Calculated properties

tialite (Al₂TiO₅) by r²SCAN+rVV10 -> theoretical density 3.74 g cm⁻³, formation energy with respect to competing phases 32 meV atom⁻¹, cohesive energy 6.67 eV/atom; vs measured: density 3.702 g/cm³
Os₂Pt in P3̄m1, trigonal by r²SCAN -> theoretical density 22.07 g cm⁻³, formation energy with respect to competing phases 9 meV atom⁻¹, cohesive energy 7.30 eV/atom, total DOS at the Fermi energy 0.80 per eV per atom
La2(O2)3 in Pm-3 by r²SCAN -> theoretical density 6.10 g cm⁻³, cohesive energy 5.32 eV/atom
delta′-NbN in P63/mmc by r²SCAN -> theoretical density 8.34 g cm⁻³, formation energy with respect to competing phases 24 meV atom⁻¹, total DOS at the Fermi energy 0.17 per eV per atom; vs measured: NbN (NaCl type, Fm-3m): density 8.4 g/cm³
ScCo2Ge2 in I4/mmm by GGA-PBEsol -> theoretical density 7.15 g cm⁻³, total DOS at the Fermi energy 0.55 per eV per atom
ScZrTc₂ in Fm3̄m, cubic by r²SCAN -> theoretical density 8.01 g cm⁻³, formation energy with respect to competing phases 109 meV atom⁻¹, total DOS at the Fermi energy 1.00 per eV per atom
RaAcTl₂ in Amm2, orthorhombic by r²SCAN -> theoretical density 8.78 g cm⁻³, cohesive energy 2.69 eV/atom, total DOS at the Fermi energy 0.81 per eV per atom
Li₂MgSi in P6̄m2, hexagonal by r²SCAN -> theoretical density 1.59 g cm⁻³, formation energy with respect to competing phases 34 meV atom⁻¹, cohesive energy 2.63 eV/atom, total DOS at the Fermi energy 0.10 per eV per atom